B2GP-PLYP-D3(BJ)//ωB97X-D3(BJ) gives the gas-phase dissociative electron attachment e⁻ + AcOEt → CH3CHOC(O)CH3⁻ + H (parent molecule: ethyl acetate) (remark: not checked against measurements) a thermodynamic threshold energy at 0 K of 3.73 eV.

r2SCAN-D4//ωB97X-D3(BJ) gives the gas-phase dissociative ionization e⁻ + SiH2Me → SiHMe + H⁺ + 2 e⁻ (remark: not checked against measurements) a thermodynamic threshold energy at 0 K of 16.74 eV.

CCSD(T)//ωB97X-D3(BJ) gives the gas-phase dissociative electron attachment e⁻ + SeCl(NHMe) → SeCl + NHMe⁻ (remark: not checked against measurements) a thermodynamic threshold energy at 0 K of 2.08 eV.

PBE0-D3(BJ)//ωB97X-D3(BJ) gives the gas-phase dissociative electron attachment e⁻ + MgH(OiPr) → Mg(OiPr)⁻ + H (remark: not checked against measurements) a thermodynamic threshold energy at 0 K of 1.57 eV.

PBE0-D3(BJ)//ωB97X-D3(BJ) predicts that the gas-phase dissociative electron attachment e⁻ + Ni(MeCp)2 → Ni(MeCp) + MeCp⁻ (remark: not checked against measurements) has a thermodynamic threshold energy at 0 K of 1.95 eV.

ωB97M-V//ωB97X-D3(BJ) predicts that the gas-phase dissociative electron attachment e⁻ + SnCl3(OMe) → SnCl3⁻ + OCH3 (remark: not checked against measurements) has a thermodynamic threshold energy at 0 K of -1.08 eV.

CCSD(T)//ωB97X-D3(BJ) gives the gas-phase DEA pathway from CH2SiH3 to the fragment anion CH2⁻ and its neutral counterpart SiH3 (parent molecule: silylmethyl radical) (remark: not checked against measurements) a thermodynamic threshold energy at 0 K of 3.50 eV.

CCSD(T)//ωB97X-D3(BJ) gives the gas-phase dissociative ionization e⁻ + CClBrI2 → CClBrI + I⁺ + 2 e⁻ a thermodynamic threshold energy at 0 K of 11.87 eV.

B2GP-PLYP-D3(BJ)//ωB97X-D3(BJ) predicts that MoOF⁻ formation by electron attachment to gas-phase MoO2F with loss of a neutral oxygen atom (remark: not checked against measurements) has a thermodynamic threshold energy at 0 K of 5.19 eV.

r2SCAN-D4//ωB97X-D3(BJ) gives the gas-phase electron-impact dissociative ionization e + HfF2(NH3) → HfF2⁺ + NH3 + 2e (remark: not checked against measurements; the spin-orbit correction may lower a closed shell slightly too much) a thermodynamic threshold energy at 0 K of 8.46 eV.

ωB97M-V//ωB97X-D3(BJ) gives the gas-phase dissociative electron attachment e⁻ + PdCp(NH2) → Pd(NH2)⁻ + Cp (remark: not checked against measurements) a thermodynamic threshold energy at 0 K of 1.09 eV.

r2SCAN-D4//ωB97X-D3(BJ) predicts that the gas-phase dissociative ionization e⁻ + Mo(NMe2)4 → Mo(NMe2)3⁺ + NMe2 + 2 e⁻ (remark: not checked against measurements; a ground state's spin is unsure) has a thermodynamic threshold energy at 0 K of 8.20 eV.

PBE0-D3(BJ)//ωB97X-D3(BJ) predicts that the gas-phase ion-pair dissociation e⁻ + SnH2Br2 → SnH2Br⁺ + Br⁻ + e⁻ (remark: not checked against measurements) has a thermodynamic threshold energy at 0 K of 7.77 eV.

B2GP-PLYP-D3(BJ)//ωB97X-D3(BJ) predicts that the gas-phase ion-pair formation e⁻ + GaMeCl → GaMe⁺ + Cl⁻ + e⁻ (remark: not checked against measurements) has a thermodynamic threshold energy at 0 K of 7.18 eV.

CCSD(T)//ωB97X-D3(BJ) gives the gas-phase dissociative ionization e⁻ + cyclohexanone → C6H9O (SMILES O=C1[CH]CCCC1) + H⁺ + 2 e⁻ a thermodynamic threshold energy at 0 K of 17.50 eV.

ωB97M-V//ωB97X-D3(BJ) gives F⁻ production by DEA to gas-phase CoF2(NH2) with CoF(NH2) as the neutral fragment (remark: not checked against measurements) a thermodynamic threshold energy at 0 K of -0.02 eV.

B2GP-PLYP-D3(BJ)//ωB97X-D3(BJ) predicts that the dissociative (e,2e) ionization of gas-phase CF3CHFCHF2 to CF3⁺ and neutral CHF2CHF (parent molecule: 1,1,1,2,3,3-hexafluoropropane) (remark: this method's mean absolute error is over its lab check's limit) has a thermodynamic threshold energy at 0 K of 12.97 eV.

B2GP-PLYP-D3(BJ)//ωB97X-D3(BJ) gives the gas-phase dissociative electron attachment e⁻ + Mo(PhEt)(CO)3 → Mo(CO)3⁻ + PhEt (PhEt: ethylbenzene) (remark: not checked against measurements) a thermodynamic threshold energy at 0 K of 1.70 eV.

PBE0-D3(BJ)//ωB97X-D3(BJ) gives the reaction TeBr(NH2)(g) + e⁻ → Te(NH2)⁺(g) + Br(g) + 2e⁻ (remark: not checked against measurements; a ground state's spin is unsure) a thermodynamic threshold energy at 0 K of 10.45 eV.

r2SCAN-D4//ωB97X-D3(BJ) gives the gas-phase dissociative ionization e⁻ + Ru(allyl)I(CO)2 → Ru(allyl)I(CO)⁺ + CO + 2 e⁻ (remark: not checked against measurements) a thermodynamic threshold energy at 0 K of 9.44 eV.

PBE0-D3(BJ)//ωB97X-D3(BJ) gives the gas-phase dissociative electron attachment e⁻ + SnHEt → SnH⁻ + C2H5 (remark: not checked against measurements) a thermodynamic threshold energy at 0 K of 0.83 eV.

r2SCAN-D4//ωB97X-D3(BJ) gives the gas-phase DEA pathway from SnCl2(NH2)2 to the fragment anion NH2⁻ and its neutral counterpart SnCl2(NH2) (remark: not checked against measurements) a thermodynamic threshold energy at 0 K of 2.21 eV.

r2SCAN-D4//ωB97X-D3(BJ) gives the gas-phase dissociative ionization e⁻ + Hacac → CH3C(CH)OH⁺ (rearranged) + CH3CO + 2 e⁻ (parent molecule: acetylacetone (enol)) a thermodynamic threshold energy at 0 K of 11.79 eV.

CCSD(T)//ωB97X-D3(BJ) predicts that the gas-phase dissociative ionization e⁻ + Re(O)Me → ReMe⁺ + O + 2 e⁻ (remark: not checked against measurements; a large triples correction; includes a large, rough spin-orbit shift) has a thermodynamic threshold energy at 0 K of 13.54 eV.